First-principles data

a single Pt atom adsorbed at a close-packed step of Au(100) was studied in RPBE (remark: the same calculation in r2SCAN+rVV10 missed its lab check on metal adatoms; the adatom is metastable, as it's lower once it enters or rearranges the surface), where its adsorption energy at the step's foot, from the free atom (negative if bound) equals -3.936 eV.

Within r2SCAN meta-GGA, the aluminum-vacancy pair (AlY–VO) in C-type Y2O3 (charge state +2, C1 symmetry) (remark: the structure may be metastable in r2SCAN) is found to have a mean distance from Al to 4 O neighbours (for the defect's Al) of 1.834 Å and a net spin moment of 0 μB.

The band of the symmetric N-C stretch of CH3 bonded to N (mixed with the Si-O stretch of O bonded to two Hf and Si; the higher in wavenumber of 2 such; one mode per cell) at the reacting site after the step SiMe2(NMe2)2 → SiMe2(NMe2)* + NMe2* on m-HfO2(-111) surface without adsorbates (in-plane cell area of 1.3 nm²) was studied in r2SCAN+rVV10 (remark: such values missed their lab check in r2SCAN+rVV10; the product may have lower forms), where its harmonic wavenumber equals 982 cm-1.

Aluminum-site palladium (PdAl) in Al3YN4 (space group Cm) (chemically ordered alloy, 2a site, 4 N neighbors, mean bond length 1.95 Å) was studied in HSE06 hybrid DFT (remark: less sure for a partly filled d or f shell; the host's gap may be too narrow), where its transition level above valence band (-1/-2) equals 2.38 eV, its transition level below conduction band (-1/-2) equals 1.35 eV, its transition level above valence band (-2/-3) equals 3.27 eV and its transition level below conduction band (-2/-3) equals 0.46 eV.